{"compound": "amorphous phase of In-Ga-Zn-O with 5:1:6 cation stoichiometry", "system": "Zn atom (bonded to 3 O; to 4 O without the defect; 3.77 Å from the defect) at interstitial H (charge -1; as a hydroxyl; nearest metals Zn at 2.5 Å, In at 2.6 Å, In at 2.6 Å, Ga at 2.7 Å and Zn at 2.9 Å)", "method": "LAK on r2SCAN geometries", "remark": "such values missed their lab check; a learned potential made the glass; it may ionize in a larger cell; metals trap two of the electrons, and in HSE06 such forms are almost never as stable as charge +1", "quadrupole coupling C_Q of ⁶⁷Zn [MHz]": 51.4}
{"compound": "amorphous In-Zn oxide (In:Zn = 1:5)", "system": "Zn atom (bonded to 4 O; 3.36 Å from the defect) at an O vacancy (charge +2; the missing O was bonded to 4 Zn; nearest metals Zn at 2.0 Å, Zn at 2.4 Å, Zn at 2.4 Å, Zn at 2.5 Å and Zn at 3.2 Å)", "method": "HSE06 on r2SCAN geometries", "remark": "such values missed their lab check; a learned potential made the glass; includes a lasting rearrangement of the glass", "quadrupole coupling C_Q of ⁶⁷Zn [MHz]": 26.0}
{"compound": "a-GaZnO (Ga:Zn = 2:1)", "system": "Zn atom (bonded to 5 O; 3.73 Å from the defect) at an O vacancy holding one H (charge -1; as H on metal; the missing O was bonded to 2 Ga and 1 Zn; nearest metals Ga at 1.3 Å, Ga at 2.0 Å, Zn at 2.1 Å, Ga at 3.1 Å and Ga at 3.3 Å)", "method": "LAK on r2SCAN geometries", "remark": "such values missed their lab check; a learned potential made the glass; metals trap two of the electrons, and in HSE06 such forms are almost never as stable as charge +1", "quadrupole coupling C_Q of ⁶⁷Zn [MHz]": 26.2}
{"compound": "InGaZnO4 quenched into the amorphous state at 270 K ps⁻¹", "system": "Zn atom (bonded to 4 O; 3.96 Å from the defect) at interstitial H (charge +1; as a hydroxyl; nearest metals Zn at 2.5 Å, Ga at 2.6 Å, In at 2.6 Å, Zn at 2.9 Å and In at 3.1 Å)", "method": "r2SCAN", "remark": "such values missed their lab check; a learned potential made the glass; the sign means little, as η is near 1", "quadrupole coupling C_Q of ⁶⁷Zn [MHz]": -26.7, "field-gradient asymmetry η": 0.90}
{"compound": "amorphous phase of In-Ga-Zn-O with 1:3:6 cation stoichiometry", "system": "Zn atom (bonded to 4 O at 1.87 to 2.11 Å), defect-free, quenched sample 4", "method": "r2SCAN with semicore states", "remark": "such values missed their lab check; a learned potential made the glass", "quadrupole coupling C_Q of ⁶⁷Zn [MHz]": -31.1}
{"compound": "amorphous phase of In-Ga-Zn-O with 1:1:4 cation stoichiometry", "system": "Zn atom (bonded to 5 O; 3.96 Å from the defect) at an O vacancy holding one H (charge -1; as H on metal; the missing O was bonded to 1 In and 3 Zn; nearest metals Zn at 1.6 Å, Zn at 1.8 Å, In at 2.0 Å, Zn at 2.1 Å and Zn at 3.5 Å)", "method": "HSE06 on r2SCAN geometries", "remark": "such values missed their lab check; a learned potential made the glass; it may ionize in a larger cell; metals trap two of the electrons, and in HSE06 such forms are almost never as stable as charge +1", "quadrupole coupling C_Q of ⁶⁷Zn [MHz]": 28.1}
{"compound": "amorphous phase of In-Ga-Zn-O with 3:1:2 cation stoichiometry", "system": "Zn atom (bonded to 5 O at 1.99 to 2.17 Å), defect-free, quenched sample 2", "method": "LAK on r2SCAN geometries", "remark": "such values missed their lab check; a learned potential made the glass", "quadrupole coupling C_Q of ⁶⁷Zn [MHz]": 6.7}
{"compound": "amorphous In-Ga-Zn oxide (In:Ga:Zn = 1:1:2)", "system": "Zn atom (bonded to 4 O; 3.02 Å from the defect) at an O vacancy holding one H (charge +1; as H on metal; the missing O was bonded to 2 In and 2 Zn; nearest metals Zn at 1.9 Å, In at 2.1 Å, In at 2.5 Å, Zn at 3.0 Å and Ga at 3.4 Å)", "method": "HSE06 on r2SCAN geometries", "remark": "such values missed their lab check; a learned potential made the glass", "quadrupole coupling C_Q of ⁶⁷Zn [MHz]": 33.0}
{"compound": "a-GaZnO (Ga:Zn = 5:1)", "system": "Zn atom (bonded to 5 O; 2.54 Å from the defect) at interstitial H (charge +1; as a hydroxyl; nearest metals Ga at 2.5 Å, Ga at 2.5 Å, Zn at 2.5 Å, Zn at 2.5 Å and Ga at 2.6 Å)", "method": "LAK on r2SCAN geometries", "remark": "such values missed their lab check; a learned potential made the glass; includes a lasting rearrangement of the glass", "quadrupole coupling C_Q of ⁶⁷Zn [MHz]": 19.3}
{"compound": "amorphous phase of In-Ga-Zn-O with 5:1:3 cation stoichiometry", "system": "Zn atom (bonded to 5 O at 2.01 to 2.25 Å), defect-free, quenched sample 3", "method": "LAK on r2SCAN geometries", "remark": "such values missed their lab check; a learned potential made the glass", "quadrupole coupling C_Q of ⁶⁷Zn [MHz]": -10.6}
{"compound": "amorphous In-Zn oxide (In:Zn = 1:1)", "system": "Zn atom (bonded to 4 O; 3.24 Å from the defect) at an O vacancy (charge +2; the missing O was bonded to 1 In and 3 Zn; nearest metals Zn at 1.9 Å, In at 2.1 Å, Zn at 2.2 Å, Zn at 3.1 Å and Zn at 3.2 Å)", "method": "HSE06 on r2SCAN geometries", "remark": "such values missed their lab check; a learned potential made the glass", "quadrupole coupling C_Q of ⁶⁷Zn [MHz]": 24.6}
{"compound": "amorphous phase of In-Ga-Zn-O with 2:1:1 cation stoichiometry", "system": "Zn atom (bonded to 5 O; to 4 O without the defect; 3.57 Å from the defect) at an O vacancy (charge 0; the missing O was bonded to 2 In and 2 Zn; nearest metals Zn at 1.6 Å, In at 1.9 Å, In at 2.2 Å, Zn at 2.4 Å and In at 3.5 Å)", "method": "r2SCAN", "remark": "such values missed their lab check; a learned potential made the glass", "quadrupole coupling C_Q of ⁶⁷Zn [MHz]": 13.8, "field-gradient asymmetry η": 0.87}
{"compound": "a-InZnO (In:Zn = 1:3)", "system": "Zn atom (bonded to 4 O; 2.36 Å from the defect) at interstitial H (charge +1; as a hydroxyl; nearest metals Zn at 2.3 Å, Zn at 2.4 Å, Zn at 2.4 Å, Zn at 2.6 Å and Zn at 2.6 Å)", "method": "LAK on r2SCAN geometries", "remark": "such values missed their lab check; a learned potential made the glass", "quadrupole coupling C_Q of ⁶⁷Zn [MHz]": 12.4}
{"compound": "amorphous phase of In-Ga-Zn-O with 3:2:1 cation stoichiometry", "system": "Zn atom (bonded to 5 O at 1.93 to 2.12 Å), defect-free, quenched sample 2", "method": "r2SCAN", "remark": "such values missed their lab check; a learned potential made the glass", "quadrupole coupling C_Q of ⁶⁷Zn [MHz]": 24.8, "field-gradient asymmetry η": 0.37}
{"compound": "amorphous phase of In-Ga-Zn-O with 2:1:2 cation stoichiometry", "system": "Zn atom (bonded to 4 O; 3.60 Å from the defect) at interstitial H (charge -1; as H on metal; nearest metals Zn at 1.5 Å, Zn at 1.9 Å, Zn at 2.3 Å, In at 2.7 Å and Zn at 3.3 Å)", "method": "HSE06 on r2SCAN geometries", "remark": "such values missed their lab check; a learned potential made the glass; usually not the lowest form at this charge; includes a lasting rearrangement of the glass", "quadrupole coupling C_Q of ⁶⁷Zn [MHz]": -23.4}
{"compound": "a-GaZnO (Ga:Zn = 1:5)", "system": "Zn atom (bonded to 3 O; 3.36 Å from the defect) at interstitial H (charge +1; as a hydroxyl; nearest metals Zn at 2.3 Å, Zn at 2.4 Å, Zn at 2.5 Å, Zn at 2.7 Å and Zn at 2.7 Å)", "method": "LAK on r2SCAN geometries", "remark": "such values missed their lab check; a learned potential made the glass; includes a lasting rearrangement of the glass", "quadrupole coupling C_Q of ⁶⁷Zn [MHz]": 53.7}
{"compound": "amorphous In-Ga-Zn oxide (In:Ga:Zn = 4:2:3)", "system": "Zn atom (bonded to 4 O; 3.89 Å from the defect) at an O vacancy holding two H (charge 0; as two H on metals; the missing O was bonded to 3 In; nearest metals In at 1.9 Å, In at 2.2 Å, In at 2.3 Å, Zn at 2.9 Å and Zn at 3.2 Å)", "method": "LAK on r2SCAN geometries", "remark": "such values missed their lab check; a learned potential made the glass", "quadrupole coupling C_Q of ⁶⁷Zn [MHz]": 15.8}
{"compound": "amorphous phase of In-Ga-Zn-O with 1:3:2 cation stoichiometry", "system": "Zn atom (bonded to 4 O at 1.90 to 2.04 Å), defect-free, quenched sample 5", "method": "HSE06 on r2SCAN geometries", "remark": "such values missed their lab check; a learned potential made the glass; the sign means little, as η is near 1", "quadrupole coupling C_Q of ⁶⁷Zn [MHz]": 21.0}
{"compound": "a-InZnO (In:Zn = 1:2)", "system": "Zn atom (bonded to 4 O; 3.54 Å from the defect) at an O vacancy (charge 0; the missing O was bonded to 4 In; nearest metals In at 1.7 Å, In at 1.8 Å, In at 2.5 Å, Zn at 2.9 Å and In at 2.9 Å)", "method": "r2SCAN", "remark": "such values missed their lab check; a learned potential made the glass; includes a lasting rearrangement of the glass", "quadrupole coupling C_Q of ⁶⁷Zn [MHz]": -13.1, "field-gradient asymmetry η": 0.36}
{"compound": "amorphous phase of In-Ga-Zn-O with 2:1:3 cation stoichiometry", "system": "Zn atom (bonded to 5 O; to 4 O without the defect; 3.57 Å from the defect) at an O vacancy (charge +2; the missing O was bonded to 2 In, 1 Ga and 1 Zn; nearest metals In at 2.2 Å, Ga at 2.3 Å, In at 2.3 Å, Zn at 2.9 Å and Zn at 3.4 Å)", "method": "HSE06 on r2SCAN geometries", "remark": "such values missed their lab check; a learned potential made the glass; includes a lasting rearrangement of the glass", "quadrupole coupling C_Q of ⁶⁷Zn [MHz]": -34.0}